Task: estimate the HSE06 hybrid DFT result for Au on In's site in InAl3P4 (P-43m) (an ordered alloy).
Answer: most positive thermodynamically stable charge state 1 e and lowest stable net charge -2 e

Task: estimate the G0W0@ωB97X-D3(BJ)//ωB97X-D3(BJ) result for gaseous TaO(NH2)3 (name: triamidooxotantalum) (remark: not checked against measurements).
Answer: EB of occupied level 1 (numbered from the HOMO, degenerate levels grouped) 9.2 eV, EB of occupied level 2 (numbered from the HOMO, degenerate levels grouped) 10.4 eV, EB of occupied level 3 (numbered from the HOMO, degenerate levels grouped) 11.3 eV, EB of occupied level 4 (numbered from the HOMO, degenerate levels grouped) 11.6 eV, EB of occupied level 5 (numbered from the HOMO, degenerate levels grouped) 13.6 eV and EB of occupied level 6 (numbered from the HOMO, degenerate levels grouped) 14.1 eV

Task: estimate the DFT (PBEsol) result for Zn/Hf co-substituted GaN in the layered hexagonal phase, kept flat, with cation-site fractions of 16.7% and 16.7%, respectively (-2% biaxial strain relative to the wurtzite phase's (0001) plane, one Ga₃₂Zn₈Hf₈N₄₈ SQS cell) (remark: not checked against measurements).
Answer: energy above the wurtzite film 447.7 meV per formula unit

Q: What does optB86b-vdW give for AP-InS/SnSe₂ with GaSe-type InS above SnSe₂, AbC AccA stacking (anion positions in capital letters, lowest plane first, strained to remove the lattice mismatch) (remark: not checked against measurements; sensitive to the choice of valence shells)?
A: The spacing of the atomic planes bounding the van der Waals gap is 3.012 Å.

Q: What does r²SCAN+rVV10 give for the etch step (*Si)2(*SiH)SiI + I2(g) → (*Si)(*SiH)SiI2 + *SiI (I2 breaking the Si-Si back bond) on Si(100)-(2×1), with one H on each dimer atom (1.18 nm² cell)?
A: The change in the slab's outward dipole per simulation cell from the unreacted surface to the products before desorption is -0.10 e Å.

Task: estimate the r²SCAN-D4/SMD//B3LYP-D4 result for the aqueous cleavage of the Si-C bond of Si(OH)F2-CH2SiH3 (a cluster model of SiC or SiCO) by water (helped by ethylenediamine) (microsolvated by 3 extra waters, 1 mol/L etchant, associative route) (remark: this method missed its lab check).
Answer: Gibbs free energy of activation ΔG‡ at 25 °C for the greatest climb from the reactants or any previously reached minimum 121.5 kJ mol⁻¹ and log10 k (Eyring, per bond, k in s⁻¹, 25 °C, 1 M etchant) -8.5

Task: estimate the rev-vdW-DF2 result for CH₃ adsorbed on the Si-terminated NbSi₂(101̄2) surface pre-covered by 3.9 Cl nm⁻² (A = 1.53 nm²) (remark: this method missed its lab check on clean surfaces).
Answer: adsorption energy ΔE_ads (exothermic negative) -2.53 eV and change in adsorption energy relative to the clean surface (positive = weaker binding) 0.03 eV

Task: estimate the harmonic transition-state theory on rev-vdW-DF2 result for the TiSi₂(111) surface reaction SiH₃Cl* → SiH₃* + Cl* (C54 structure, Si-terminated slab, 5.9 at./nm² of preadsorbed I) (A = 1.36 nm²) (remark: this method missed its lab check on clean surfaces' barriers; the layer has a lower arrangement that the search missed; the surface itself rearranges; the path may rise further; only an estimate, as no saddle converged).
Answer: base-10 logarithm of the forward reaction rate constant in s⁻¹ at 200 °C 5.1, base-10 logarithm of the forward reaction rate constant in s⁻¹ at 300 °C 6.1, base-10 logarithm of the forward reaction rate constant in s⁻¹ at 400 °C 6.8 and log10(reaction probability per collision from the gas) at 300 °C, site blocking by the layer ignored -6.3

Q: What does transition-state theory on RPBE with r²SCAN+rVV10's prefactor give for a single Ni atom adsorbed at an A-type, square-microfaceted step of Au(111) (remark: the same calculation in r2SCAN+rVV10 missed its lab check on barriers)?
A: The Γ_hop per path for step descent at 25 °C is 100000 s⁻¹, the Γ_hop per path for step descent at 100 °C is 3.4e+06 s⁻¹, the Γ_hop per path for step descent at 250 °C is 1.8e+08 s⁻¹ and the Γ_hop per path for step descent at 400 °C is 1.6e+09 s⁻¹.

Task: estimate the RPBE ΔSCF on r²SCAN+rVV10 geometries result for an I atom (bonded to C, and to 2 Co of the surface) of intact adsorbed EtI on bare Co(0001) (coverage 1.19 per nm²) (remark: not checked against measurements; at best metastable, as a reacted form is lower).
Answer: core-level I 3d5/2 binding-energy shift (relative to I bonded to C in gaseous EtI, after adding the adsorbate-free surface's work function) -1.00 eV

Task: estimate the HSE06 on r²SCAN+rVV10 geometries result for perovskite SrZrO3 with 1 La for Sr and 1 Li for Sr in 8 formula units (lowest arrangement found, stress-free, space group Pm) (remark: not checked against measurements).
Answer: calculated VBM–CBM gap 5.46 eV

Q: What does optB88-vdW//rev-vdW-DF2 give for an adlayer of Me-amd on Al/Cu-terminated η2-CuAl(001) (axes b < c < a) (1.23 nm² cell, Me-amd: N,N'-dimethylacetamidinate) (remark: not checked against measurements; the surface itself rearranges; at best metastable in rev-vdW-DF2; may be far too high, as forms that rebuild the surface were set aside)?
A: The adlayer energy of formation normalized per adsorbate, 4.9 adsorbates per nm², reference gases CH₄, NH₃ and H₂ is 3.53 eV.